unmodified molybdenum (110), ordered monolayer of the thiol C6H6S (R-SH → RS* + ½ H2, R = phenyl), molecular coverage 3.58 nm⁻², 1 per periodic cell by rev-vdW-DF2 (remark: this kind of calculation missed its lab check; such tilts were far too large) => polar angle of the tail axis measured from the substrate normal 46 °
the reaction Al(C2H5)3F* → Al(C2H5)3* + F* on Al/Ir-terminated IrAl(110) by r²SCAN+rVV10//rev-vdW-DF2 (remark: this method puts whole depositions too far uphill; a bond is so stretched that an adsorbate may be little more than its pieces) => reaction energy for separately adsorbed reactants and products 0.93 eV
Ruddlesden-Popper Sr4Ti3O10 with 2 Al for Ti and 1 O vacancy in 2 formula units, lowest arrangement found, stress-free, space group Amm2 by r²SCAN+rVV10 (remark: not checked against measurements) => effective number of neighbours coordinating titanium 5.9, maximum displacement of titanium atoms from their ideal sites 0.08 Å, average length of the bonds to aluminum 1.852 Å, smallest nearest-neighbor distance around Al 1.770 Å, effective number of neighbours coordinating aluminum 4.9, maximum displacement of aluminum atoms from their ideal sites 0.26 Å
Pca2_1-phase ZrO$_{2}$(011), polar axis c, with water at a chemical potential of -1.5 eV from a free molecule's energy at 0 K, lowest termination found, mean of both sides, with H⁺ taken off on the polarization's positive face and H⁺ added on its negative one by r²SCAN+rVV10 (remark: not checked against measurements) => water coverage 2.6 H2O per nm²
bare W(110) slab, (cyclopentadienyl)tris(dimethylamido)hafnium adsorbed on a full inhibitor layer of hexafluoroacetylacetone (enol) (bound by Hhfac → C5HO2F6* + ½ H2; 2.0 per nm²), less one molecule per cell,, 1.48 nm² supercell by transition-state theory on r²SCAN+rVV10 (remark: not checked against measurements; with estimated vibrations) => Arrhenius activation energy of molecular desorption at 250 °C 2.84 eV, base-10 logarithm of the Arrhenius A factor for non-dissociative desorption in s⁻¹ at 250 °C 24.0, log10 of the rate constant for non-dissociative desorption in s⁻¹ at 150 °C -9.8, log10 of the rate constant for non-dissociative desorption in s⁻¹ at 250 °C -3.3, log10 of the rate constant for non-dissociative desorption in s⁻¹ at 350 °C 1.0
the gas-phase ion-pair formation e⁻ + NiOCl → NiCl⁺ + O⁻ + e⁻ by ωB97M-V//ωB97X-D3(BJ) (remark: not checked against measurements; unsure, as CCSD(T) disagrees) => thermochemical reaction threshold ΔE(0 K) 10.98 eV
N-doped Pca2₁ Hf$_{0.5}$Zr$_{0.5}$O$_{2}$ with N substituting on 6.25% of the anion sublattice and compensating O vacancies on 3.12% of O sites, σ = 0, Hf$_{16}$Zr$_{16}$O$_{58}$N$_{4}$ SQS (one configuration), monodomain, direction 1 = longest axis, direction 3 = +P defined from the fluorite structure by DFT-PBEsol (remark: not checked against measurements) => piezoelectric charge coefficient (d31) 0.6 pm/V, piezoelectric charge coefficient (d32) -2.6 pm/V, piezoelectric charge coefficient (d15) -0.4 pm/V, piezoelectric charge coefficient (d24) 13.9 pm/V
amorphous TiO$_{2}$ surface with an OH density of 4.1 nm⁻², inhibitor layer of aniline (bound by aniline + OH* → C6H6N* + H2O), 1.46 nm² periodic slab, molecular surface concentration 0.7 nm⁻² by r²SCAN+rVV10 (remark: one patch of a glass that a learned potential made) => fractional coverage based on van der Waals radii 0.27, largest opening diameter 7.6 Å, average adsorbate height above the surface (to the top atom of each molecule) 0.7 Å
Gd,Ta co-doped antipolar orthorhombic Pbca Hf$_{0.5}$Zr$_{0.5}$O$_{2}$ with 3.12% Gd and 3.12% Ta on the cation sites, fully relaxed, single Hf$_{15}$Zr$_{15}$GdTaO$_{64}$ SQS by DFT (LDA) (remark: not checked against measurements) => smallest of the three pseudocubic lattice parameters 4.975 Å, intermediate pseudo-cubic cell parameter 5.023 Å, max(a$_{pc}$, b$_{pc}$, c$_{pc}$) 5.198 Å
H-covered Si(001)-2×1, with one As atom in the nearest like top site that isn't bonded to the site, reaction H* + H* → H2(g) (recombinative desorption) at the two atoms of one dimer (Si-H and Si-H), no H on As, 2.36 nm² cell by r²SCAN+rVV10 => d(H–H) at the TS (bond formed) 0.96 Å, R(Si-H) in the transition-state geometry, shorter of the two bonds broken 1.69 Å, R(Si-H) in the transition-state geometry, longer of the two bonds broken 2.13 Å, ν$_{i}$(TS), lower bound 832 cm^-1
LuPt$_{2}$Si$_{2}$ (I4/mmm), r2SCAN-relaxed structure by r²SCAN with spin–orbit coupling => Sharvin conductance per unit area through the (001) plane 0.653 ×10¹⁵ S/m², Sharvin conductance per unit area through the (100) plane 0.568 ×10¹⁵ S/m², Sharvin conductance per unit area through the (110) plane 0.569 ×10¹⁵ S/m², Sharvin conductance per unit area through the (101) plane 0.596 ×10¹⁵ S/m², Sharvin conductance per unit area through the (111) plane 0.586 ×10¹⁵ S/m²
B–Si pair (neutral atoms, isolated), lowest electronic state found, relative to the separated-atom limit by scalar-relativistic PBE0 (remark: not checked against measurements) => interaction energy at a separation of 0.07 Å 9134.8 eV, interaction energy at a separation of 0.1 Å 5436.3 eV, interaction energy at a separation of 0.125 Å 3821.4 eV, interaction energy at a separation of 0.15 Å 2823.0 eV, interaction energy at a separation of 0.2 Å 1716.7 eV, interaction energy at a separation of 0.25 Å 1146.1 eV